Relaxed structures from a DFT study of the aqueous cleavage of the Si-N bond of Si(OPO(OH)2)(OH)2-NHSiH3 (a cluster model of nitride in phosphoric acid) by water (helped by NH3); 3 further explicit waters

They can include metastable forms and fragments. Learned potentials proposed many of the starting structures.

The reactants' complex (19 H, 2 N, 10 O, 1 P and 2 Si atoms, singlet), relaxed in B3LYP-D4 in a continuum of water:
34
pbc="F F F"
O 2.417 -1.29 0.57
P 1.722 0.037 0.656
O 2.533 1.289 0.5
O 0.931 0.166 2.043
O 0.573 0.022 -0.46
Si -0.928 0.621 -0.788
O -1.027 2.196 -0.34
O -2.069 -0.103 0.12
N -1.062 0.346 -2.463
Si 0.162 -0.247 -3.541
O -1.471 -2.715 0.457
N -0.787 2.39 2.481
O 0.939 -3.231 -0.623
O 1.326 3.389 -0.695
O -0.443 -1.898 2.847
H -1.611 2.153 3.045
H 0.43 -0.664 2.341
H -0.222 2.746 -0.566
H -1.983 -1.086 0.206
H -1.962 0.557 -2.895
H -0.391 -0.181 -4.915
H 1.399 0.57 -3.471
H 0.542 -1.654 -3.25
H -0.621 -2.955 -0.009
H -2.071 -3.467 0.344
H -1.056 2.498 1.48
H -0.37 3.258 2.833
H -0.095 1.614 2.52
H 0.952 -3.029 -1.571
H 1.504 -2.527 -0.206
H 1.636 3.438 -1.612
H 1.843 2.646 -0.281
H 0.12 -2.602 3.206
H -0.861 -2.286 2.038

The products' complex (19 H, 2 N, 10 O, 1 P and 2 Si atoms, singlet), relaxed in B3LYP-D4 in a continuum of water:
34
pbc="F F F"
O 1.26 -1.232 -1.654
P 1.587 -0.689 -0.295
O 3.158 -0.451 -0.238
O 1.115 -1.477 0.9
O 0.994 0.801 -0.195
Si -0.12 1.724 0.598
O -1.611 1.105 0.399
O 0.324 1.906 2.151
N -1.868 -1.518 0.878
Si -2.57 -2.365 -0.479
O -2.579 1.258 -2.178
N -0.18 0.354 -3.363
O -0.2 3.186 -0.123
O 1.569 -0.233 3.198
O 4.003 0.416 2.117
H -0.36 -0.158 -4.232
H -2.327 1.219 -1.225
H 1.304 -0.692 4.009
H 0.749 1.147 2.63
H -0.862 -1.691 1.021
H -2.542 -3.846 -0.345
H -1.81 -1.985 -1.69
H -3.983 -1.932 -0.605
H -3.322 0.643 -2.27
H -1.76 0.115 0.606
H 3.204 0.241 2.668
H -1.092 0.649 -2.938
H 0.373 1.189 -3.584
H 0.549 3.793 -0.037
H 0.363 -0.259 -2.696
H -2.35 -1.647 1.771
H 1.371 -0.842 2.432
H 3.499 -0.108 0.645
H 4.112 1.38 2.125

An intermediate (19 H, 2 N, 10 O, 1 P and 2 Si atoms, singlet), relaxed in B3LYP-D4 in a continuum of water:
34
pbc="F F F"
O 3.003 -0.739 -0.089
P 1.678 -1.477 -0.198
O 1.075 -1.375 -1.609
O 1.708 -2.902 0.33
O 0.672 -0.656 0.784
Si -0.822 0.02 0.882
O -1.5 0.749 -0.445
O -1.536 0.022 2.375
N -0.032 1.741 1.322
Si -1.034 3.219 1.061
O 2.448 1.868 -0.199
N 0.734 1.216 -2.361
O -1.696 -1.595 0.464
O -0.509 -3.617 1.553
O -1.367 -2.2 -2.032
H 0.878 0.178 -2.2
H 2.765 0.919 -0.13
H -0.378 -3.545 2.511
H -2.159 -0.694 2.562
H 0.27 1.69 2.302
H -2.431 2.922 1.426
H -0.487 4.274 1.944
H -0.892 3.611 -0.353
H 3.206 2.431 0.013
H -2.136 0.257 -0.983
H -1.312 -2.396 0.967
H 0.868 1.472 -3.343
H 1.414 1.714 -1.754
H -1.662 -1.872 -0.516
H -0.217 1.452 -2.052
H 0.858 1.835 0.788
H 0.383 -3.399 1.136
H -1.402 -3.155 -2.197
H -0.39 -1.967 -1.959

An intermediate (19 H, 2 N, 10 O, 1 P and 2 Si atoms, singlet), relaxed in B3LYP-D4 in a continuum of water:
34
pbc="F F F"
O -3.323 1.515 -1.1
P -1.881 1.667 -0.702
O -1.288 2.913 -1.523
O -1.601 1.847 0.781
O -1.04 0.453 -1.227
Si -0.097 -0.875 -0.618
O -0.239 -0.472 0.998
O -1.062 -2.037 -1.295
N 1.009 -2.441 0.077
Si 0.296 -3.323 1.48
O -3.511 -1.033 -2.167
N 1.978 0.696 2.27
O 1.247 -0.306 -1.45
O 1.393 2.457 -1.51
O 0.873 3.014 1.203
H 1.681 1.657 1.953
H 1.423 1.471 -1.567
H 1.996 2.789 -2.192
H -1.918 -1.695 -1.648
H 1.168 -3.084 -0.707
H 0.79 -4.718 1.422
H 0.783 -2.665 2.707
H -1.174 -3.305 1.383
H -3.522 -0.119 -1.785
H -0.772 0.353 1.137
H -4.265 -1.487 -1.761
H 2.886 0.453 1.859
H 1.244 0.043 1.923
H 2.076 -0.801 -1.415
H 2.044 0.654 3.291
H 1.944 -2.111 0.347
H -0.295 2.875 -1.576
H -0.048 2.661 1.129
H 1.202 2.953 0.282
